{"compound": "Al₄NPAs₂", "space_group": "Amm2, No. 38", "method": "PET-MAD-S 1.6 (machine-learned potential)", "G_Hill [GPa]": 49.61, "Young's modulus (Voigt–Reuss–Hill average) [GPa]": 125.0, "Hill-averaged Poisson ratio": 0.260, "estimated Vickers hardness (empirical correlation) [GPa]": 7.491, "longitudinal wave velocity of the polycrystalline aggregate [km s⁻¹]": 6.737, "aggregate shear-wave velocity V_S [km s⁻¹]": 3.837}
{"compound": "YZnNiGe₂", "space_group": "I4̄m2, No. 119", "method": "PET-OMat-S (machine-learned potential)", "G_Hill [GPa]": 47.24, "Young's modulus (Voigt–Reuss–Hill average) [GPa]": 122.3, "elastic tensor component C11 [GPa]": 163.2, "elastic tensor component C12 [GPa]": 55.26, "elastic tensor component C13 [GPa]": 72.58, "elastic tensor component C33 [GPa]": 169.5}
{"compound": "Mg₂AlGa₃O₈", "space_group": "R3̄m, No. 166", "method": "MACE-MPA-0+D3(BJ) (machine-learned potential)", "G_Hill [GPa]": 77.99, "Young's modulus (Voigt–Reuss–Hill average) [GPa]": 203.4, "frequency of the highest optical mode at Γ in the computed cell [cm-1]": 692.4, "E_mix (ref. MgAl₂O₄ and MgGa₂O₄, both Fd3̄m) [meV per atom]": 6.617, "Hill-averaged Poisson ratio": 0.304, "longitudinal wave velocity of the polycrystalline aggregate [km s⁻¹]": 7.625}
{"compound": "Al4N3P", "space_group": "Pm", "method": "PET-OMat-S (machine-learned potential)", "G_Hill [GPa]": 86.55, "Young's modulus (Voigt–Reuss–Hill average) [GPa]": 216.6, "Hill-averaged Poisson ratio": 0.251, "estimated Vickers hardness (empirical correlation) [GPa]": 13.07, "longitudinal wave velocity of the polycrystalline aggregate [km s⁻¹]": 9.394, "aggregate shear-wave velocity V_S [km s⁻¹]": 5.415}
{"compound": "LiTlC", "space_group": "F4̄3m, No. 216", "method": "DFT (PBEsol)", "G_Hill [GPa]": 56.70, "Young's modulus (Voigt–Reuss–Hill average) [GPa]": 138.2, "elastic tensor component C11 [GPa]": 186.3, "elastic tensor component C12 [GPa]": 29.64, "elastic tensor component C44 [GPa]": 45.56, "Hill-averaged Poisson ratio": 0.219}
{"compound": "HfNF", "space_group": "R3̄m, No. 166", "method": "PET-MAD-S 1.6 (machine-learned potential)", "G_Hill [GPa]": 64.76, "Young's modulus (Voigt–Reuss–Hill average) [GPa]": 175.0, "elastic tensor component C11 [GPa]": 330.0, "elastic tensor component C12 [GPa]": 156.8, "elastic tensor component C13 [GPa]": 139.0, "elastic tensor component C33 [GPa]": 257.0}
{"compound": "Sr₂Ge₃Al₅", "space_group": "P4̄m2, No. 115", "method": "PET-MAD-S 1.6 (machine-learned potential)", "G_Hill [GPa]": 21.50, "Young's modulus (Voigt–Reuss–Hill average) [GPa]": 57.28, "elastic tensor component C11 [GPa]": 77.01, "elastic tensor component C12 [GPa]": 46.56, "elastic tensor component C13 [GPa]": 44.66, "elastic tensor component C33 [GPa]": 87.05}
{"compound": "potassium hexafluoroarsenate", "space_group": "R3̄, No. 148", "method": "DFT (PBEsol)", "G_Hill [GPa]": 2.96, "Young's modulus (Voigt–Reuss–Hill average) [GPa]": 6.80, "elastic tensor component C11 [GPa]": 7.06, "elastic tensor component C12 [GPa]": -1.16, "elastic tensor component C13 [GPa]": 2.19}
{"compound": "CsKTe", "space_group": "F4̄3m, No. 216", "method": "MACE-MPA-0+D3(BJ) (machine-learned potential)", "G_Hill [GPa]": 3.41, "Young's modulus (Voigt–Reuss–Hill average) [GPa]": 9.45, "elastic tensor component C11 [GPa]": 21.45, "elastic tensor component C12 [GPa]": 10.27, "elastic tensor component C44 [GPa]": 2.42, "Hill-averaged Poisson ratio": 0.388}
{"compound": "Sc2ZnHfO6", "space_group": "R3", "method": "MACE-MPA-0+D3(BJ) (machine-learned potential)", "G_Hill [GPa]": 61.97, "Young's modulus (Voigt–Reuss–Hill average) [GPa]": 164.6, "elastic tensor component C11 [GPa]": 273.4, "elastic tensor component C12 [GPa]": 140.9, "elastic tensor component C13 [GPa]": 102.8, "elastic tensor component C33 [GPa]": 214.6}
{"compound": "Ag₄Cl₃Br", "space_group": "I4̄2m, No. 121", "method": "MACE-MPA-0 (machine-learned potential)", "G_Hill [GPa]": 3.07, "Young's modulus (Voigt–Reuss–Hill average) [GPa]": 8.90, "elastic tensor component C11 [GPa]": 31.99, "elastic tensor component C12 [GPa]": 29.92, "elastic tensor component C13 [GPa]": 30.11, "elastic tensor component C33 [GPa]": 32.45}
{"compound": "In₃AlP₂Sb₂", "space_group": "P3m1, No. 156", "method": "DFT (PBEsol)", "G_Hill [GPa]": 25.57, "Young's modulus (Voigt–Reuss–Hill average) [GPa]": 66.38, "elastic tensor component C11 [GPa]": 90.88, "elastic tensor component C12 [GPa]": 40.36, "elastic tensor component C13 [GPa]": 29.75, "elastic tensor component C33 [GPa]": 112.3}
{"compound": "Na3HF2", "space_group": "Immm", "method": "DFT (PBEsol)", "G_Hill [GPa]": 26.89, "Young's modulus (Voigt–Reuss–Hill average) [GPa]": 65.40, "Hill-averaged Poisson ratio": 0.216, "longitudinal wave velocity of the polycrystalline aggregate [km s⁻¹]": 5.634, "aggregate shear-wave velocity V_S [km s⁻¹]": 3.391}
{"compound": "Be₂Si₂P₃Sb", "space_group": "C2, No. 5", "method": "PET-OMat-S (machine-learned potential)", "G_Hill [GPa]": 57.64, "Young's modulus (Voigt–Reuss–Hill average) [GPa]": 139.0, "Hill-averaged Poisson ratio": 0.206, "longitudinal wave velocity of the polycrystalline aggregate [km s⁻¹]": 6.951, "aggregate shear-wave velocity V_S [km s⁻¹]": 4.231, "Debye temperature (elastic) [K]": 525.0}
{"compound": "Ta₃Ir₄Cu", "space_group": "Pmmm, No. 47", "method": "PET-MAD-S 1.6 (machine-learned potential)", "G_Hill [GPa]": 75.90, "Young's modulus (Voigt–Reuss–Hill average) [GPa]": 205.3, "Hill-averaged Poisson ratio": 0.353, "longitudinal wave velocity of the polycrystalline aggregate [km s⁻¹]": 4.226, "aggregate shear-wave velocity V_S [km s⁻¹]": 2.016, "Debye temperature (elastic) [K]": 272.0}
{"compound": "SrPdAl₃", "space_group": "I4mm, No. 107", "method": "PET-OMat-S (machine-learned potential)", "G_Hill [GPa]": 30.72, "Young's modulus (Voigt–Reuss–Hill average) [GPa]": 79.97, "elastic tensor component C11 [GPa]": 102.7, "elastic tensor component C12 [GPa]": 37.86, "elastic tensor component C13 [GPa]": 55.12, "elastic tensor component C33 [GPa]": 106.0}
{"compound": "CsRbIn₂O₄", "space_group": "I4̄, No. 82", "method": "DFT (PBEsol)", "G_Hill [GPa]": 15.67, "Young's modulus (Voigt–Reuss–Hill average) [GPa]": 42.30, "elastic tensor component C11 [GPa]": 102.2, "elastic tensor component C12 [GPa]": 36.89, "elastic tensor component C13 [GPa]": 39.00, "elastic tensor component C33 [GPa]": 40.86}
{"compound": "Mg₄ZnCdO₆", "space_group": "C2/m, No. 12", "method": "SevenNet-l3i5 (machine-learned potential)", "G_Hill [GPa]": 76.55, "Young's modulus (Voigt–Reuss–Hill average) [GPa]": 196.9, "frequency of the highest optical mode at Γ in the computed cell [cm-1]": 541.6, "E_mix (ref. Mg₂CdO₃ and Mg₂ZnO₃, both Immm) [meV per atom]": 5.109, "Hill-averaged Poisson ratio": 0.286, "longitudinal wave velocity of the polycrystalline aggregate [km s⁻¹]": 7.216}
{"compound": "In₂Ga₂N₃Sb", "space_group": "Amm2, No. 38", "method": "DFT (PBEsol)", "G_Hill [GPa]": 28.31, "Young's modulus (Voigt–Reuss–Hill average) [GPa]": 75.58, "Hill-averaged Poisson ratio": 0.335, "longitudinal wave velocity of the polycrystalline aggregate [km s⁻¹]": 4.210, "aggregate shear-wave velocity V_S [km s⁻¹]": 2.099, "Debye temperature (elastic) [K]": 271.6}
{"compound": "MgHfNi₄", "space_group": "F4̄3m, No. 216", "method": "MACE-MPA-0 (machine-learned potential)", "G_Hill [GPa]": 73.81, "Young's modulus (Voigt–Reuss–Hill average) [GPa]": 192.6, "elastic tensor component C11 [GPa]": 239.6, "elastic tensor component C12 [GPa]": 127.1, "elastic tensor component C44 [GPa]": 88.54, "Hill-averaged Poisson ratio": 0.305}
{"compound": "MgTiNi₂", "space_group": "Fm3̄m, No. 225", "method": "EAM (force field)", "G_Hill [GPa]": 32.77, "Young's modulus (Voigt–Reuss–Hill average) [GPa]": 90.75, "elastic tensor component C11 [GPa]": 147.6, "elastic tensor component C12 [GPa]": 122.7, "elastic tensor component C44 [GPa]": 61.20, "Hill-averaged Poisson ratio": 0.385}
{"compound": "Ge₇S₅SeTe", "space_group": "R3m, No. 160", "method": "MACE-MPA-0 (machine-learned potential)", "G_Hill [GPa]": 15.79, "Young's modulus (Voigt–Reuss–Hill average) [GPa]": 41.30, "elastic tensor component C11 [GPa]": 80.40, "elastic tensor component C12 [GPa]": 29.06, "elastic tensor component C13 [GPa]": 29.22, "elastic tensor component C33 [GPa]": 30.89}
{"compound": "CsSnTe₃", "space_group": "P1̄, No. 2", "method": "DFT (PBEsol)", "G_Hill [GPa]": 4.85, "Young's modulus (Voigt–Reuss–Hill average) [GPa]": 12.79, "frequency of the highest optical mode at Γ in the computed cell [cm-1]": 195.4, "Hill-averaged Poisson ratio": 0.318, "longitudinal wave velocity of the polycrystalline aggregate [km s⁻¹]": 1.876, "aggregate shear-wave velocity V_S [km s⁻¹]": 0.970}
{"compound": "Ge₅SSe₃Te", "space_group": "R3m, No. 160", "method": "PET-OMAD-S (machine-learned potential)", "G_Hill [GPa]": 24.88, "Young's modulus (Voigt–Reuss–Hill average) [GPa]": 62.86, "elastic tensor component C11 [GPa]": 97.67, "elastic tensor component C12 [GPa]": 29.68, "elastic tensor component C13 [GPa]": 32.73, "elastic tensor component C33 [GPa]": 43.65}
{"compound": "Ca₂SCl₂", "space_group": "P3̄m1, No. 164", "method": "DFT (LDA)", "G_Hill [GPa]": 17.14, "Young's modulus (Voigt–Reuss–Hill average) [GPa]": 43.41, "elastic tensor component C11 [GPa]": 74.59, "elastic tensor component C12 [GPa]": 23.66, "elastic tensor component C13 [GPa]": 19.81}
{"compound": "Pt5Pb", "space_group": "Cmmm", "method": "PET-OMAD-S (machine-learned potential)", "G_Hill [GPa]": 37.05, "Young's modulus (Voigt–Reuss–Hill average) [GPa]": 105.0, "Hill-averaged Poisson ratio": 0.418, "longitudinal wave velocity of the polycrystalline aggregate [km s⁻¹]": 3.602, "aggregate shear-wave velocity V_S [km s⁻¹]": 1.355, "Debye temperature (elastic) [K]": 180.8}
{"compound": "Ni₂AuIn", "space_group": "P4/mmm, No. 123", "method": "PET-OMat-S (machine-learned potential)", "G_Hill [GPa]": 55.19, "Young's modulus (Voigt–Reuss–Hill average) [GPa]": 146.7, "elastic tensor component C11 [GPa]": 213.9, "elastic tensor component C12 [GPa]": 96.23, "elastic tensor component C13 [GPa]": 122.7, "elastic tensor component C33 [GPa]": 173.9}
{"compound": "BaZnAg3", "space_group": "I4mm", "method": "PET-OMat-S (machine-learned potential)", "G_Hill [GPa]": 12.10, "Young's modulus (Voigt–Reuss–Hill average) [GPa]": 33.46, "elastic tensor component C11 [GPa]": 70.58, "elastic tensor component C12 [GPa]": 28.74, "elastic tensor component C13 [GPa]": 41.72, "elastic tensor component C33 [GPa]": 61.71}
{"compound": "Au2GeSe2Te", "space_group": "Imm2", "method": "PET-OMAD-S (machine-learned potential)", "G_Hill [GPa]": 11.77, "Young's modulus (Voigt–Reuss–Hill average) [GPa]": 33.22, "Hill-averaged Poisson ratio": 0.412, "longitudinal wave velocity of the polycrystalline aggregate [km s⁻¹]": 3.155, "aggregate shear-wave velocity V_S [km s⁻¹]": 1.222, "Debye temperature (elastic) [K]": 138.5}
{"compound": "CaAl₂B₂O₇", "space_group": "R32, No. 155", "method": "DFT (PBEsol)", "G_Hill [GPa]": 34.45, "Young's modulus (Voigt–Reuss–Hill average) [GPa]": 92.93, "elastic tensor component C11 [GPa]": 191.1, "elastic tensor component C12 [GPa]": 65.07, "elastic tensor component C13 [GPa]": 60.93}
{"compound": "WTi2Al", "space_group": "P42/mmc", "method": "PET-OMAD-S (machine-learned potential)", "G_Hill [GPa]": 62.80, "Young's modulus (Voigt–Reuss–Hill average) [GPa]": 165.1, "elastic tensor component C11 [GPa]": 252.5, "elastic tensor component C12 [GPa]": 99.65, "elastic tensor component C13 [GPa]": 83.22, "elastic tensor component C33 [GPa]": 297.6}
{"compound": "Mg₅S₃Te₂", "space_group": "I4̄m2, No. 119", "method": "MACE-MPA-0 (machine-learned potential)", "G_Hill [GPa]": 15.59, "Young's modulus (Voigt–Reuss–Hill average) [GPa]": 42.14, "elastic tensor component C11 [GPa]": 73.89, "elastic tensor component C12 [GPa]": 28.85, "elastic tensor component C13 [GPa]": 41.88, "elastic tensor component C33 [GPa]": 54.52}